Computed values

[r2SCANh, of the electrons alone, at long wavelengths] YAu₈Sc₇S₁₆ (R-3m, No. 166): birefringence = 0.359, refractive index = 2.530
[r2SCAN+U, of the electrons alone, at long wavelengths] TaVO₅ (Pnma, No. 62): birefringence = 0.201, refractive index = 2.195
[HSE06, of the electrons alone, at long wavelengths] γ-TeO₂: birefringence = 0.118, refractive index = 2.023 [measured: TeO2 (amorphous): refractive index 2.2 (at 589 nm); TeO2 (tellurite, Pbca): size of the birefringence 0.35 (single crystal, at 671 nm)]
[HSE06, of the electrons alone, at long wavelengths] Cs₂Tl₈Al₁₀HfGe₉O₄₀ (P-4, No. 81): birefringence = 0.036, refractive index = 1.637